wurtzite GaN with a Sc cation site fraction of 50% and every dopant column along c fully occupied, unstressed, Ga$_{24}$Sc$_{24}$N$_{48}$ simulation cell, collective (uniform) polarization switching through a layered hexagonal intermediate structure | GGA-PBEsol (remark: not checked against measurements) | ferroelectric switching barrier: 69.1 meV per formula unit | energy difference between the reversed and initial states at fixed dopant positions: -0.1 meV per formula unit
intact O$_{2}$ molecule in the interstitial space of amorphous In–Ga–Zn oxide (In/Ga/Zn = 3/2/1), averaged over sites lining the voids | HISS (remark: a learned potential made the glass; not checked against measurements, and a related check on crystals missed) | effective correlation energy U: 0.33 eV
NH$_{3}$ on Si(100)-(2×1) with each dimer atom capped by a single Br, molecular adsorption, coverage 0.85 nm⁻² | CCSD(T)-corrected RPA+rSE//r2SCAN+rVV10 (remark: not checked against measurements) | adsorption energy E$_{ads}$ (negative = exothermic): -0.18 eV
splitting of the silicon–bromine bond of Si(SiH$_{3}$)$_{3}$–Br (a cluster mimicking silicon etched with a halogen) by solvent water with assistance from H$_{3}$PO$_{4}$, 3 extra explicit H2O, [etchant] = 1 M, associative pathway | ωB97M-V/C-PCM//B3LYP-D4 (remark: this method missed its lab check) | Gibbs free energy of the reactant complex relative to the separated reactants at 25 °C: 26.4 kJ mol⁻¹ | G$_{rel}$ of the intermediate (adduct, 25 °C, separated reactants as reference): 22.6 kJ mol⁻¹ | ΔG(TS2, Si–Br cleavage + 2 H transfers) vs. separated reactants at 25 °C: 34.8 kJ mol⁻¹ | Gibbs free energy of the product complex relative to the separated reactants at 25 °C: 12.9 kJ mol⁻¹
4H-SiC [P63mc], As on Si's site, 4H polytype, quasi-cubic (k) Si site, charge +1, no free-carrier scattering, 1e20 defects/cm³, averaged over directions | PBEsol (partly with r2SCAN force constants) + T-matrix and Boltzmann transport (remark: the same calculation in r2SCAN missed its lab check on dopants that give free carriers; the defect's scattering is probably a little low) | decrease in the lattice contribution to the thermal conductivity at 300 K: 48 % | thermal resistivity increment ΔW (300 K): 2.2 m K/kW
GaN, gallium-site copper, total spin moment of 1 μB in the -1 charge state and 0 μB in the -2 charge state | HISS (remark: such values missed their lab check) | photon energy of vertical emission on electron capture at charge -1, if radiative: 0.26 eV | E$_{abs}$ for electron photoemission to the conduction band from q = -2 (vertical): 1.38 eV | vertical photoluminescence energy for hole capture at charge -2: 2.68 eV | vertical optical ionization energy, hole to the valence band, initial charge state -1: 3.79 eV
SiH$_{2}$* dissociation to SiH* + H* at the (10$\bar{1}$1) surface of ruthenium | harmonic transition-state theory on r2SCAN+rVV10//rev-vdW-DF2 (remark: the same calculation in rev-vdW-DF2 missed its lab check on barriers) | log10 of the forward rate constant in s⁻¹ at 200 °C: 12.9 | log10 of the forward rate constant in s⁻¹ at 300 °C: 13.0 | log10 of the forward rate constant in s⁻¹ at 400 °C: 13.1 | log₁₀(k_−1/s⁻¹), reverse step, per site with θ = 1 for each reacting adsorbate, T = 300 °C: 5.0
amorphous In-Ga-Zn oxide (In:Ga:Zn = 4:1:1), O atom (neighbours Zn at 2.05 Å (which has 4 O), Zn at 2.08 Å (4 O), In at 2.17 Å (3 O), In at 2.22 Å (6 O); 3.12 Å from the defect) at an O vacancy (charge +1; the missing O was bonded to 2 In and 1 Ga; nearest metals In at 1.5 Å, Ga at 2.6 Å, In at 2.7 Å, Zn at 3.2 Å and In at 4.7 Å) | HSE06 on r2SCAN geometries (remark: not checked against measurements; a learned potential made the glass; this form is never the stable one in HSE06) | A$_{iso}$(¹⁷O): -51.7 MHz | principal ¹⁷O hyperfine coupling constant of smallest magnitude: -39.5 MHz | ¹⁷O hyperfine tensor eigenvalue of second-largest magnitude: -40.1 MHz | principal value of A(¹⁷O) with the largest magnitude: -75.4 MHz
gas-phase reaction BMe2(NHiPr) → BMe2 + NHiPr | a collision-limit estimate on ωB97M(2)//PBE0-D3(BJ) (remark: not checked against measurements) | upper bound on log10(k∞/s⁻¹) at 200 °C: -40.7 | upper bound on log10(k∞/s⁻¹) at 300 °C: -29.9 | upper bound on log10(k∞/s⁻¹) at 400 °C: -22.4
hydroxyl-covered monoclinic HfO$_{2}$($\bar{1}$11) with OH densities of 2.3 nm⁻² (terminal) and 2.3 nm⁻² (bridging), surface Hf atom (bonded to 6 O, and to Cl of the adsorbate; 1.6 Å below the adsorbate-free surface's top heavy atom; one of 2 alike) beside reacted SOCl2 (split into ClOS (on Hf and O) and Cl (on Hf)), at a coverage of 0.76/nm² | PBEsol ΔSCF on r2SCAN+rVV10 geometries (remark: its lab check passed, but had no case like this; its calibration, in a metal, may not carry over; other products may be lower; less sure for a transition metal in a compound) | Hf 4f7/2 core ionization energy (relative to the vacuum level of the surface with no adsorbate, calibrated using one experimental peak): 21.15 eV
overall reaction TiCl$_{4}$(g) + 4 SiH$_{4}$(g) = TiSi$_{2}$(s) + 2 SiCl$_{2}$(g) + 8 H$_{2}$(g) | rev-vdW-DF2 (remark: this method missed its lab check, putting depositions too far uphill) | electronic energy change of the reaction, ΔE: 2.32 eV | ΔG$_{rxn}$ (200 °C, each gas at 1 bar): -0.75 eV | ΔG$_{rxn}$ (300 °C, each gas at 1 bar): -1.33 eV | ΔG$_{rxn}$ (400 °C, each gas at 1 bar): -1.92 eV
CH$_{3}$N(CH$_{3}$)CH$_{2}$CHN(CH$_{3}$)CH$_{3}$* + O* → CH$_{3}$N(CH$_{3}$)CHCHN(CH$_{3}$)CH$_{3}$* + OH* on Co(0001) | harmonic transition-state theory on r2SCAN+rVV10//rev-vdW-DF2 (remark: the same calculation in rev-vdW-DF2 missed its lab check on barriers) | common logarithm of the rate constant of the forward reaction in s⁻¹ per site, at 200 °C and unit coverages: 2.2 | common logarithm of the rate constant of the forward reaction in s⁻¹ per site, at 300 °C and unit coverages: 4.1 | common logarithm of the rate constant of the forward reaction in s⁻¹ per site, at 400 °C and unit coverages: 5.5 | log₁₀(k_−1/s⁻¹), reverse step, per site with θ = 1 for each reacting adsorbate, T = 300 °C: 2.5
amorphous form of InGaZnO$_{4}$, O atom (bonded to 3 In and 1 Ga at 1.95 to 2.34 Å), defect-free, melt-quenched sample 4 | LAK on r2SCAN geometries (remark: such values missed their lab check; a learned potential made the glass) | ¹⁷O quadrupolar coupling constant C_Q: 1.76 MHz
gas-phase formation of InHF$_{2}$ and BH$_{2}$F from InF$_{3}$ and BH$_{3}$ via ligand exchange | transition-state theory with Eckart tunneling on r2SCAN-D4//ωB97X-D3(BJ) (remark: not checked against measurements; in ωB97M-V at 300 °C it's limited by collisions, so only an upper bound; overstated, as the saddle lies below the reactants) | log10 of the bimolecular rate constant in cm³/(molecule·s) at 100 °C (high-pressure limit): -9.2 | log10 of the bimolecular rate constant in cm³/(molecule·s) at 200 °C (high-pressure limit): -9.2 | log10 of the bimolecular rate constant in cm³/(molecule·s) at 300 °C (high-pressure limit): -9.1 | log10 of the bimolecular rate constant in cm³/(molecule·s) at 400 °C (high-pressure limit): -9.1
free-standing (100) slab of tetragonal (P42/nmc) Hf$_{0.5}$Zr$_{0.5}$O$_{2}$ with 6 cation layers, indexing cell: 3.6 × 3.6 × 5.2 Å, cation order: alternating Hf/Zr planes, adsorbates: none | r2SCAN+rVV10 (remark: not checked against measurements; the film left that phase as it relaxed, and what it became depends on the search) | effective coordination number (ECoN) of cation layer 1, counted from the surface (average of the two surfaces): 5.6 | effective coordination number (ECoN) of cation layer 2, counted from the surface (average of the two surfaces): 6.5 | effective coordination number (ECoN) of cation layer 3, counted from the surface (average of the two surfaces): 6.4
gas-phase reaction TiCl3(NEtMe) → TiCl3(NHMe) + C2H4 | transition-state theory on CCSD(T)//PBE0-D3(BJ) (remark: not checked against measurements) | log10 of the first-order rate coefficient at the high-pressure limit, in s⁻¹, at 200 °C: -19.3 | log10 of the first-order rate coefficient at the high-pressure limit, in s⁻¹, at 300 °C: -13.5 | log10 of the first-order rate coefficient at the high-pressure limit, in s⁻¹, at 400 °C: -9.4
gas-phase SiHCl$_{2}$ fragmenting into SiHCl and atomic chlorine | PBE0-D3(BJ)//ωB97X-D3(BJ) (remark: not checked against measurements) | 0 K bond dissociation energy: 3.53 eV
the asymmetric 78.6° tilt grain boundary about [110], (0 0 1)/(-7 7 2) in fcc Cu | PBEsol + Landauer transport (remark: the same calculation in r2SCAN missed its lab check; a lower structure may exist; may depend on the cell's size; may not be converged) | Sharvin-corrected specific resistance: 0.153 fΩ m² | mean probability of electron backscattering into the (0 0 1) grain for incidence from that grain: 13.1 % | mean probability of electron backscattering into the ($\bar{7}$ 7 2) grain for incidence from that grain: 16.5 % | Landauer conductance per unit area: 0.9679 ×10¹⁵ S/m²
Si(100)-(2×1) surface with two H per dimer (one on each atom) versus an amorphous SiO$_{2}$ surface with 4.1 OH sites per nm², initial uptake of tricarbonyl(trimethylenemethane)ruthenium after the inhibitor (dimethylamino)trimethylsilane (100 Pa; a layer with a one-molecule gap in each cell wherever it stays), precursor partial pressure 10 Pa | transition-state theory on ωB97M-V//r2SCAN+rVV10 (no better than guessing on published processes) (remark: r2SCAN+rVV10 missed its lab check on sticking probabilities; first steps on ideal surfaces, not a film's selectivity; one patch of a glass that a learned potential made; the reference surface relaxed to a lower form; the slab has a lower form; this approach missed its lab check on selectivity; uptake on H-terminated Si is rough; uptake on SiO2 is rough) | log10(uptake rate on H-terminated Si / uptake rate on SiO$_{2}$) at 150 °C: -0.2 | log10(uptake rate on H-terminated Si / uptake rate on SiO$_{2}$) at 250 °C: 1.3
V_O near the a-Al$_{2}$O$_{3}$/bixbyite-In$_{2}$O$_{3}$(001) interface, 1.9 Å into the amorphous Al2O3 from interface 1, total charge +2, reaction: H in the O vacancy + H on a nearby anion → the vacancy + H2 | r2SCAN + transition-state theory with a kT/h prefactor (remark: one path at one site in one model; not checked against measurements) | log10 k$_{f}$ (k$_{f}$ in s⁻¹, ZPE-corrected) at 125 °C: -3.7 | log10 k$_{f}$ (k$_{f}$ in s⁻¹, ZPE-corrected) at 400 °C: 3.3 | log10 k$_{r}$ (s⁻¹, ZPE-corrected, T = 125 °C): 5.7 | log10 k$_{r}$ (s⁻¹, ZPE-corrected, T = 400 °C): 8.9
gas-phase dissociative ionization e⁻ + Mo(NtBu)(OH)2 → Mo(NtBu)(OH) + OH⁺ + 2 e⁻ | ωB97M-V//ωB97X-D3(BJ) (remark: not checked against measurements; a ground state's spin is unsure) | thermochemical reaction threshold ΔE(0 K): 17.24 eV
pair of neutral Co and Bi atoms in vacuum, zero of energy at infinitely separated atoms, lowest electronic state obtained | scalar-relativistic Hartree-Fock (remark: not checked against measurements) | interaction potential at an internuclear distance of 0.35 Å: 7961.2 eV | interaction potential at an internuclear distance of 0.4 Å: 5456.7 eV | interaction potential at an internuclear distance of 0.45 Å: 3868.7 eV | interaction potential at an internuclear distance of 0.5 Å: 2797.2 eV | interaction potential at an internuclear distance of 0.6 Å: 1492.0 eV | interaction potential at an internuclear distance of 0.7 Å: 837.7 eV
ZnO, zinc-site yttrium, global-minimum configuration found for each charge state | DD-r2SCAN (remark: not checked against measurements) | lowest principal value of the elastic dipole tensor for q = +1, E$_{F}$ = E$_{VBM}$ (positive = expansive): 7.8 eV | middle eigenvalue of the elastic dipole tensor, charge state +1, E$_{F}$ at the valence band maximum (positive for lattice expansion): 12.8 eV | maximum eigenvalue of the elastic dipole tensor P$_{ij}$ for q = +1 and E$_{F}$ = E$_{VBM}$ (positive = expansive): 12.8 eV
amorphous mixed oxide of indium, gallium and zinc in the atomic proportions 3:1:2, O atom (bonded to 2 In, 1 Ga and 1 Zn; 2.74 Å from the defect) at an O vacancy (charge 0; the missing O was bonded to 2 In and 1 Ga; nearest metals In at 1.5 Å, In at 1.6 Å, Ga at 2.9 Å, Ga at 3.1 Å and In at 3.4 Å) | LAK on r2SCAN geometries (remark: such values missed their lab check; a learned potential made the glass; it may ionize in a larger cell; includes a lasting rearrangement of the glass) | ¹⁷O quadrupolar coupling constant C_Q: 2.66 MHz